Computed values

Crystal  System  Method  Remark  Reaction energy of the ligand's uptake [eV]
non-crystalline AlOF  reaction Al* + F* + Si(CH3)3(OCH3)(g) → Al(OCH3)* + SiF(CH3)3(g) at a top Al atom (originally bonded to 4 F and 2 O), reconstructed surface, 1.39 nm² cell  rev-vdW-DF2//r²SCAN+rVV10  not checked against measurements; one site of one small amorphous model  -0.45
(01$\bar{1}$2) surface of α-AlF$_3$ at its pentacoordinate site  reaction Al* + F* + HCOOH(g) → Al(HCOO)* + HF(g) at a top Al atom (originally bonded to 5 F), surface area of 1.92 nm² per cell  ωB97M-V//r²SCAN+rVV10  not checked against measurements  -1.13
(01$\bar{1}$2) InF$_3$  reaction In(C2H5)* + F* + Zn(C2H5)2(g) → In(C2H5)2* + ZnF(C2H5)(g) at a top In atom (originally bonded to 6 F), surface area of 1.17 nm² per cell  RPBE//r²SCAN+rVV10  not checked against measurements; a state may be metastable  0.58
clean a-Al$_2$O$_3$  reaction Al(HCOO)2* + HCOOH(g) → Al(HCOO)3* + H* (on O) at a top Al atom (originally bonded to 3 O), surface area of 1.11 nm² per cell  HSE06-D3(BJ)//r²SCAN+rVV10  not checked against measurements; one patch of a glass that a learned potential made  -1.39
F-terminated m-ZrO$_2$($\bar{1}$11) (18.0 F nm⁻²)  reaction Zr* + CO(g) → Zr(CO)* at a top Zr atom (originally bonded to already come out onto the surface, 6.4 Å from its site, and has 6 F), reconstructed surface, 1.33 nm² cell  HSE06-D3(BJ)//r²SCAN+rVV10  not checked against measurements; a state may be metastable; the surface has many rebuilt forms, and lower ones may exist; the surface is metastable, as it has a lower form  -0.51
(100) HfF$_4$  reaction Hf* + F* + Ga(NMe2)3(g) → Hf(NMe2)* + GaF(NMe2)2(g) at a top Hf atom (originally bonded to 6 F), surface area of 1.52 nm² per cell  RPBE//r²SCAN+rVV10  not checked against measurements  0.26
fluorinated w-ZnO(10$\bar{1}$0) (11.9 F/nm²)  reaction Zn(NMe3)* + NMe3(g) → Zn(NMe3)2* at a top Zn atom (originally bonded to 4 F and 1 O), surface area of 1.34 nm² per cell  ωB97M-V//r²SCAN+rVV10  not checked against measurements; a state may be metastable; the surface is metastable, as it has a lower form  -1.35
(10$\bar{1}$4) MgCl$_2$  reaction Mg(NH3)* + NH3(g) → Mg(NH3)2* at a top Mg atom (originally bonded to 5 Cl), surface area of 1.56 nm² per cell  HSE06-D3(BJ)//r²SCAN+rVV10  not checked against measurements; a state may be metastable  -0.73
NiCl2(10-14) with one added NiCl2 unit  reaction Ni* + pyridine(g) → Ni(py)* (py = pyridine) at the added Ni atom (originally bonded to 4 Cl), 1.44 nm² cell  HSE06-D3(BJ)//r²SCAN+rVV10  not checked against measurements  -2.03
F-terminated m-HfO$_2$($\bar{1}$11) (18.3 F nm⁻²)  reaction Hf(NMe2)2* + F* + Ga(NMe2)3(g) → Hf(NMe2)3* + GaF(NMe2)2(g) at a top Hf atom (originally bonded to already come out onto the surface, 6.3 Å from its site, and has 6 F), reconstructed surface, 1.31 nm² cell  r²SCAN+rVV10  not checked against measurements; the surface has many rebuilt forms, and lower ones may exist; the surface is metastable, as it has a lower form  0.39
HfF$_4$(100) with one added HfF$_4$ unit  reaction HfCl2* + F* + SiCl4(g) → HfCl3* + SiFCl3(g) at the added Hf atom (originally bonded to 6 F), surface area of 1.52 nm² per cell  RPBE//r²SCAN+rVV10  not checked against measurements  -0.64
F/NH-terminated β-Si$_3$N$_4$(0001) (6.0 F/nm², 6.0 NH/nm²)  reaction Si* + F* + Si(CH3)3(OCH3)(g) → Si(OCH3)* + SiF(CH3)3(g) at a top Si atom (originally bonded to 3 N and 1 F), surface area of 1.50 nm² per cell  RPBE//r²SCAN+rVV10  not checked against measurements  0.06